Calculated properties

When bis(ethylcyclopentadienyl)ruthenium adsorbed on a full inhibitor layer of pinacolborane (bound by HBpin + H* → BC6H12O2* + H2; 1.7 per nm²), less one molecule per cell, on amorphous Si3N4 with 4.3 NH2 and 4.3 NH per nm² (1.16 nm² cell, gas at 10 Pa) is calculated with transition-state theory on optB88-vdW//r²SCAN+rVV10 (remark: not checked against measurements; one patch of a glass that a learned potential made; the slab has a lower form; with estimated vibrations), the log10 θ_mol,eq (fractional, non-reactive) at 250 °C is -0.9.
When triethylaluminium adsorbed on a full inhibitor layer of aniline (bound by aniline → C6H6N* + ½ H2; 2.7 per nm²) on bare W(110) slab (surface cell area 1.48 nm², p = 10 Pa) is calculated with transition-state theory on optB88-vdW//r²SCAN+rVV10 (remark: not checked against measurements; with estimated vibrations), the log10 θ_mol,eq (fractional, non-reactive) at 250 °C is -2.5.
We ran transition-state theory on optB88-vdW//r²SCAN+rVV10 on MoCl5 adsorbed on α-cristobalite SiO₂(101) with a surface OCH₃ density of 4.9 nm⁻² (surface cell area 1.63 nm², p = 10 Pa) (remark: not checked against measurements) and found that its log10 θ_mol,eq (fractional, non-reactive) at 250 °C is -6.0.
We ran transition-state theory on r²SCAN+rVV10 on tris(cyclopentadienyl)lanthanum adsorbed on a full inhibitor layer of (dimethylamino)trimethylsilane (bound by SiMe3(NMe2) + H* → SiC3H9* + C2H7N; 2.5 per nm²) on amorphous HfO₂ with 6.7 OH per 100 Å² of surface (surface cell area 1.19 nm², p = 10 Pa) (remark: not checked against measurements; one patch of a glass that a learned potential made; with estimated vibrations) and found that its log10 θ_mol,eq (fractional, non-reactive) at 250 °C is -3.6.
We ran transition-state theory on optB88-vdW//r²SCAN+rVV10 on TiI4 adsorbed on a full inhibitor layer of aniline (bound by aniline → C6H6N* + ½ H2; 5.4 per nm²) on bare Cu(111) slab (surface cell area 1.48 nm², p = 10 Pa) (remark: not checked against measurements; with estimated vibrations) and found that its log10 θ_mol,eq (fractional, non-reactive) at 400 °C is -9.8.
We ran transition-state theory on r²SCAN+rVV10 on H2 adsorbed on a full inhibitor layer of trimethoxy(phenyl)silane (bound by SiPh(OMe)3 → SiC8H11O2* + CH3O*; 1.1 per nm²) on clean TiN(100) surface (surface cell area 1.78 nm², p = 10 Pa) (remark: this method missed its lab check on layers' densities and losses) and found that its log10 θ_mol,eq (fractional, non-reactive) at 250 °C is -8.7.
When MoOF4 adsorbed on a full inhibitor layer of acetylacetone (enol) (bound by Hacac + OH* → C5H7O2* + H2O; 3.6 per nm²), less one molecule per cell, on amorphous Al2O3 with 7.2 OH per nm² (1.11 nm² cell, gas at 10 Pa) is calculated with transition-state theory on HSE06-D3(BJ)//r²SCAN+rVV10 (remark: not checked against measurements; one patch of a glass that a learned potential made; the slab has a lower form; with estimated vibrations), the log10 θ_mol,eq (fractional, non-reactive) at 400 °C is -5.3.
We ran transition-state theory on rev-vdW-DF2//r²SCAN+rVV10 on tris(tert-butoxy)(hydroxy)silane adsorbed on a full inhibitor layer of aniline (bound by aniline → C6H6N* + ½ H2; 2.6 per nm²), less one molecule per cell, on bare Mo(110) slab (surface cell area 1.54 nm², p = 10 Pa) (remark: not checked against measurements; with estimated vibrations) and found that its log10 θ_mol,eq (fractional, non-reactive) at 250 °C is -4.7.